Q: What does r2SCAN-L give for Sc4SbTeSe2 in P2/m, No. 10?
A: The V/N is 22.8 Å3/atom.

Task: estimate the DFT-r2SCAN result for AuAsTe in C2/m, No. 12.
Answer: lattice parameter a 11.81 Å, unit cell dimension b 3.858 Å, unit-cell edge length c 6.962 Å, mass density 8.623 g/cm³, avg. NN distance r_NN 2.555 Å and conventional unit cell angle β 104.1 °

Q: What does DFT-HSE06 give for a (100) film of FeGe2 (about 9 Å thick, with Sn for the outermost Ge) (remark: doubtful)?
A: The vacuum work function is 4.33 eV.

Task: estimate the DFT-HSE06 result for a (10-11) slab of Mn3Fe in P6_3/mmc, No. 194 (11.5 Å thin film).
Answer: vacuum work function 4.52 eV